DFT results

Within r²SCAN+rVV10//rev-vdW-DF2, the reaction AlH(CH3)I* → Al(CH3)I* + H* on Al-terminated θ-CuAl2(001) (remark: this method puts whole depositions too far uphill) is found to have a ΔE_rxn (species adsorbed separately) of 0.37 eV.
Within B2GP-PLYP-D3(BJ)//ωB97X-D3(BJ), gaseous FeCpMe(CO) (name: carbonyl(cyclopentadienyl)(methyl)iron) (remark: the singlet is spin-contaminated, so the true gap is probably about twice this) is found to have a singlet–triplet electronic energy gap (E_S − E_T) of 0.54 eV.
Au replacing Si in β-N4Si3 (No. 176) (charge state -3, off-center Au, free-carrier scattering neglected, defect concentration 1×10²⁰ cm⁻³, directionally averaged) was studied in HSE06 (partly with r²SCAN force constants) + T-matrix and Boltzmann transport (remark: the same calculation in r2SCAN missed its lab check on dopants that give free carriers; the defect's scattering is probably a little low; this method makes the pure crystal's conductivity far too high), where its κ_L at 200 K equals 50.3 W/(m·K), its κ_L at 400 K equals 38.8 W/(m·K) and its κ_L at 600 K equals 31.8 W/(m·K).
Within rev-vdW-DF2, acetylacetonate release RhO(acac)* → RhO* + acac* on rhodium (111) (acac: acetylacetonate) (remark: DFT didn't follow the whole path) is found to have a stretched Rh-O bond length in the TS geometry (bond breaking) of 2.91 angstrom, a magnitude of the TS imaginary frequency with the slab atoms held fixed of 59 cm-1, a Q_ads^TS (Bader, net) of -0.95 e and a ΔE_ZPE‡ for the forward reaction of -0.06 eV.
Within r²SCAN+rVV10, MoF6 adsorbed on hydroxylated monoclinic HfO2(-111), with 2.3 terminal OH, 2.3 bridging OH and 2.3 H2O per nm² (coverage 0.76 per nm², intact) (remark: a bond of the surface opens) is found to have a distortion energy of the surface on adsorption of 2.61 eV, an adsorbate contribution to the deformation energy of 4.54 eV, a ΔE_int of the deformed adsorbate and slab of -9.82 eV and a nonlocal correlation contribution to the adsorption energy (dispersion) of -0.60 eV.
In replacing Y in YAG (Al5O12Y3) (No. 230) was studied in r²SCAN with HSE06 band edges + a polaron self-interaction correction, where its ZPL (e⁻ capture at q = +1) equals 5.31 eV, its relaxation energy E_rel (electron capture, initial charge +1) equals 1.48 eV, its mean phonon energy ħω for electron capture at q = +1 equals 63 meV, its lower limit of the Huang-Rhys parameter for electron capture at q = +1 equals 23.4, its classical CC-diagram barrier to nonradiative electron trapping by a defect of charge +1 equals 2.47 eV and its emission bandwidth at 300 K for electron capture by a center of charge +1 equals 0.79 eV.
Within DFT (r2SCAN), an O atom (bonded to 2 In and 2 Zn; to 2 In and 3 Zn without the defect; 2.72 Å from the defect) at an O vacancy holding one H (charge -1; as H on metal; the missing O was bonded to 3 In and 1 Zn; nearest metals In at 1.9 Å, Zn at 2.3 Å, In at 2.3 Å, In at 2.5 Å and In at 3.7 Å) in amorphous In-Ga-Zn-O (In:Ga:Zn = 5:1:3) (remark: not checked against measurements; a learned potential made the glass; it may ionize in a larger cell; metals trap two of the electrons, and in HSE06 such forms are almost never as stable as charge +1; without the cell's charged background, about 0.2 eV higher per unit of positive charge; with the core hole its sign may differ) is found to have an initial-state contribution to the O 1s binding energy shift from the average over O atoms in the defect-free film of -0.55 eV and an O 1s binding energy shift in the initial-state approximation, relative to the same atom without the defect of -0.32 eV.
Within HSE06 (relaxed in HSE06), the interstitial O2 molecule in In2O3 (amorphous) (site: beside a void, form at q = 0: triplet O2, metal bonds: none on either O, E_C − E_F = 0 eV, reference: O2(g)) (remark: a learned potential made the glass; not checked against measurements, and a related check on crystals missed; without dispersion; one site in one model) is found to have an E_form, charge state 0 of 1.34 eV, an E_form, charge state -1 of 0.60 eV and an E_form, charge state -2 of 0.26 eV.
gaseous AlMe(iPr) (name: isopropyl(methyl)aluminium) was studied in ωB97M-V//ωB97X-D3(BJ), where its Al 3p contribution to the orbital from which the electron is removed in vertical ionisation equals 42 %, its Al 3s contribution to the orbital from which the electron is removed in vertical ionisation equals 26 %, its C 2p contribution to the orbital from which the electron is removed in vertical ionisation equals 17 %, its H 1s contribution to the orbital from which the electron is removed in vertical ionisation equals 5 %, its hole-orbital weight outside the occupied free-atom shells (vertical ionization) equals 7 % and its root-mean-square radius of the orbital emptied on vertical ionisation equals 1.9 angstrom.
Within optB88-vdW//rev-vdW-DF2, the step in which adsorbed CH3N(CH)CHCN(CH2)CH3 and adsorbed O react to give adsorbed CH3N(C)CHCN(CH2)CH3 and adsorbed OH on Co(0001) (remark: the same calculation in rev-vdW-DF2 missed its lab check; close to its periodic image, so may depend on the cell's size) is found to have a transition-state energy relative to the separately adsorbed reactants of 1.31 eV.
zinc-blende-type GaN alloyed with Hf, with cation-site fractions of 12.5% Hf and 4.17% compensating vacancies (unstressed, disorder represented by a single Ga40Hf6N48 quasirandom cell) was studied in r²SCAN+rVV10, where its cell volume divided by the number of cation sites equals 23.23 Å^3.
Within DFT (r2SCAN), P42/mnm SnO2 with [W_Sn] = 1.7×10²¹ cm⁻³ (6.25% of Sn sites) (neutral dopants in a periodic supercell, undoped r2SCAN lattice parameters, without SOC) (remark: not checked against measurements; dopant states pin the Fermi level, so the carrier count is an estimate) is found to have a root-mean-square matrix element for electron scattering by dopants, multiplied by the cell volume, at wavevector transfer 0.82 Å⁻¹ and 1.90 eV from the band edge of 57 eV Å³.
A free-standing (100) nanofilm (thickness 0.63 nm) of Mo (No. 229) (slab of 4 atomic layers, ordered H adlayer (10.1 atoms/nm²) on the top surface) was studied in PBEsol on rescaled r²SCAN geometries (remark: not checked against measurements), where its energy of adsorption per hydrogen atom from 1/2 H2, negative when bound, neglecting zero-point vibrations equals -0.73 eV.
polar o-ZrO2 with 6.25% of the cations replaced by Al and 1.56% of the O sites left vacant as compensation (epitaxially strained to the (111) plane of the polar phase at +1% biaxial strain, in its own lowest-energy orientation, single Zr30Al2O63 SQS) was studied in HSE06 on r²SCAN+rVV10 geometries (remark: not checked against measurements), where its computed band gap E_g (counting any defect levels) equals 5.10 eV.
The reaction Si-N + H2O → Si-OH + H-N of one molecule with one Si-N bond in amorphous SiBCN containing 8 atomic percent hydrogen (modeled as Si28B24N54C8H10) (at one 1.81 Å bond picked for a low product, with the attacked Si bonded to 4 N, and the leaving N to 2 B and 1 Si at angles of 98° and 110° to the bond) was studied in r²SCAN on r²SCAN+rVV10 geometries (remark: the same calculation in r2SCAN+rVV10 missed its lab check on reaction energies; the glass is a bond-switching model; this glass's gap and easiest reactions may be those of defects; the molecule splits at another bond first), where its energy change on reaction, starting from the free gas and the gas-free glass (negative when favoured) equals -3.02 eV.
An O atom (bonded to 2 In and 2 Zn at 1.89 to 2.23 Å) in amorphous In-Ga-Zn oxide (In:Ga:Zn = 10:1:1) (defect-free, quenched sample 3) was studied in DFT (r2SCAN) (remark: such values missed their lab check; a learned potential made the glass), where its ¹⁷O quadrupole coupling constant (C_Q) equals -1.14 MHz and its asymmetry η_Q of the quadrupole coupling tensor equals 0.81.
Within r²SCAN+rVV10, AlCl3 adsorbed on bare WC(0001), ending in W (coverage 1.14 per nm², intact) (remark: at best metastable, as a reacted form is lower in r2SCAN+rVV10) is found to have a shortest Cl(adsorbate)-W(surface) bond length of 2.76 angstrom, a shortest Al(adsorbate)-W(surface) bond length of 2.76 angstrom and a largest change in Al-Cl bond length on adsorption of 0.097 angstrom.
Within RPBE on rescaled rev-vdW-DF2 geometries, substitutional Ni at the Si site 4.2 Å below the Si-terminated (011) surface of MnP-type RhSi (lattice parameters b < a < c) (remark: the same calculation in rev-vdW-DF2 missed its lab check on pure metals) is found to have a ΔE_subst with ferromagnetic Ni(s) as source and Si(s) as sink of 2.59 eV.
Within r²SCAN + harmonic transition-state theory, F diffusing interstitially in NiSi (nickel silicide) (No. 62) (path through substitutional F formed by Si kick-out, along the minimum-D direction [100]) (remark: not checked against measurements; most of the impurity would be trapped at vacancies, so a measured diffusivity would be lower) is found to have a base-10 logarithm of the diffusivity D (m²/s) at 100 °C of -17.4, a base-10 logarithm of the diffusivity D (m²/s) at 400 °C of -12.6, a base-10 logarithm of the diffusivity D (m²/s) at 800 °C of -10.4, an apparent activation energy of the diffusion coefficient at 400 °C of 0.79 eV and a log10 of the diffusion pre-exponential factor D_0 (m²/s) at 400 °C of -6.7.
Within BEEF-vdW on rev-vdW-DF2 geometries, an ordered monolayer of the carboxylic acid C9H18O2 (R-COOH → RCOO* + ½ H2, R = octyl) on bare Cu(100) substrate (5.26 × 10¹⁴ molecules/cm², 2 per cell) (remark: not checked against measurements) is found to have a reaction energy per molecule relative to the uncoated surface and gas-phase molecules (negative = favorable) of -1.05 eV and a φ (uncoated substrate) of 4.74 eV.
TiO2:Zn (rutile, 1 Zn_Ti + 1 V_O in 16 f.u.) (energetically most favorable arrangement found, stress-free monoclinic cell (Cm)) was studied in r²SCAN+rVV10 (remark: not checked against measurements), where its effective coordination number (ECN) of zinc equals 4.9, its greatest distance of any Zn atom from its ideal site equals 0.27 angstrom and its greatest distance of any O atom from its ideal site equals 0.25 angstrom.
Ti-site co-substituted BaTiO3 perovskite (1 Al + 1 Ta, 8-f.u. cell) (lowest-energy configuration found, zero stress, space group Cm, pseudocubic axes with a ≤ b ≤ c) was studied in r²SCAN+rVV10 (remark: this method missed its lab check; the cell is polar, so this may be a frozen ferroelectric's response), where its polar soft-mode frequency ω_SM along a equals 149 cm-1, its soft phonon frequency for polarization along b equals 149 cm-1, its wavenumber of the soft transverse optical phonon polarised along c equals 182 cm-1, its soft-mode fraction of the ionic dielectric tensor component ε_ion,aa equals 0.15, its relative weight of the soft mode in the phonon part of the permittivity (E ∥ b) equals 0.15 and its relative contribution of the soft mode to the lattice dielectric constant along c equals 0.13.
Within r²SCAN+rVV10, a C atom (in C7H8OSi; bonded to H and 2 C; one of 5 alike) of the adsorbed product of the step O-H* + O-SiPh(OMe)2* → (O)2SiPh(OMe)* + MeOH (earlier: SiPh(OMe)3 binds at O-H and loses OMe as MeOH) on amorphous SiO2 with a surface OH density of 4.1 nm⁻² (surface coverage 0.69 nm⁻²) (remark: one small patch, and a learned potential made the glass; the surface is metastable, as it has a lower form; the product may have lower forms) is found to have a d_C-H of 1.08 angstrom, a shortest C–C bond of 1.39 angstrom, a C-C bond length (max) of 1.40 angstrom and a height relative to the topmost heavy atom of the surface before adsorption of 2.4 angstrom.
A step kink (step edge ∥ [010]) on the (100) surface of TiN (titanium nitride) (No. 225) (unreconstructed, from the vicinal (21 -1 5) surface with kinks 10.5 Å apart and terraces 8.8 Å wide, mean of its two sorts of kink) was studied in r²SCAN+rVV10 on rescaled PBEsol geometries (remark: this method missed its lab check; a single point with large forces left, so relaxing it would change the energy; run without spin, though a magnetic state lies lower), where its formation energy per kink equals 456 meV.
one added water molecule (whole or as two hydroxyls) in amorphous In-Ga-Zn oxide (In:Ga:Zn = 3:2:1) (mean over sites beside voids, Fermi level at the conduction band minimum, against water vapour) was studied in DD-PBE0 (remark: a learned potential made the glass; not checked against measurements, and a related check on crystals missed; without dispersion), where its formation energy (charge 0, as two hydroxyls) equals -0.87 eV and its formation energy (charge 0, as a whole molecule) equals -0.29 eV.
H at an interstitial site in amorphous In-Ga-Zn oxide (In:Ga:Zn = 5:1:6 at. ratio) (averaged across sites) was studied in DD-PBE0 (remark: a learned potential made the glass; not checked against measurements; only 8 of 28 sites gave a value; in r2SCAN it would probably ionise first at some sites; a larger cell would probably lower r2SCAN's barrier at most sites), where its E_a,min of the single hop from H on metal to hydroxyl, q = -1 equals 1.24 eV.
The reaction Si-CH3 + H2S → Si-SH + CH4 of one molecule with one Si-CH3 bond in amorphous carbon-doped silicon oxide (SiCOH) with a methyl/Si molar ratio of two thirds (represented by Si27C18O45H54) (one bond chosen for a low TS, 1.84 Å long, coordination 3 O + 1 C at the attacked Si and 3 H + 1 Si at the leaving C, angles to the bond at that C 109°, 112°, 112°) was studied in r²SCAN on r²SCAN+rVV10 geometries (remark: the same calculation in r2SCAN+rVV10 missed its lab check on reaction energies; the glass is a bond-switching model), where its reaction energy ΔE (from the isolated molecule and bare glass, byproduct released as gas, negative if favorable) equals -0.69 eV.
Within r²SCAN+SOC, CaGa2Al2 intermetallic (No. 139) (r2SCAN-relaxed structure) is found to have a Sharvin conductance per unit area through the (001) plane of 0.285 ×10¹⁵ S/m², a Sharvin conductance per unit area through the (100) plane of 0.452 ×10¹⁵ S/m², a Sharvin conductance per unit area through the (110) plane of 0.456 ×10¹⁵ S/m², a Sharvin conductance per unit area through the (101) plane of 0.429 ×10¹⁵ S/m² and a Sharvin conductance per unit area through the (111) plane of 0.446 ×10¹⁵ S/m².
Within LAK on r²SCAN geometries, an O atom (bonded to 2 In and 1 Ga; 2.65 Å from the defect) at an O vacancy (charge +2; the missing O was bonded to 3 In and 1 Ga; nearest metals In at 2.2 Å, Ga at 2.3 Å, In at 2.5 Å, In at 2.6 Å and Ga at 3.8 Å) in amorphous In-Ga oxide (In:Ga = 1:1) (remark: such values missed their lab check; a learned potential made the glass) is found to have a ¹⁷O quadrupole coupling constant (C_Q) of 5.95 MHz.
Within DFT (r2SCAN), Gd–Ce co-doped polar o-phase Hf0.5Zr0.5O2 (Pca2_1) with Gd on 12.5% and Ce on 6.25% of cation sites, compensated by vacancies on 3.12% of O sites (at zero stress, single quasirandom Hf13Zr13Gd4Ce2O62 supercell without domain walls, tensor axes: 1 long axis, 3 along P (P = 0 in fluorite)) (remark: not checked against measurements; the polar phase is strongly distorted; a more distorted form of the stress-free polar phase is lower; functionals disagree widely) is found to have a d33 of -3.2 pm/V and an effective piezoelectric coefficient d33,f of a clamped film along c of -1.75 pm/V.
Within r²SCAN+rVV10, the reaction OH(surface) + HCl(g) → Cl(surface) + H2O(g) on hydroxylated anatase TiO2 (001) slab, 4.7 terminal OH per nm², 4.7 OH per nm² replaced by Cl (1.28 nm² supercell) (remark: not checked against measurements) is found to have a mean reaction energy between zero coverage and this coverage of 0.00 eV and a coverage-averaged reaction energy, 3.1 nm⁻² → this coverage of 0.09 eV.
Within DFT (r2SCAN), a Ga atom (bonded to 4 O; 3.56 Å from the defect) at an O vacancy (charge 0; the missing O was bonded to 1 In, 1 Ga and 1 Zn; nearest metals Zn at 1.7 Å, In at 2.0 Å, Ga at 2.6 Å, Zn at 3.2 Å and Ga at 3.6 Å) in amorphous In-Ga-Zn oxide (In:Ga:Zn = 1:3:2) (remark: not checked against measurements; a learned potential made the glass; with the core hole its sign may differ) is found to have an initial-state contribution to the Ga 1s binding energy shift from the average over Ga atoms in the defect-free film of -0.12 eV and a Ga 1s binding energy shift in the initial-state approximation, relative to the same atom without the defect of 0.05 eV.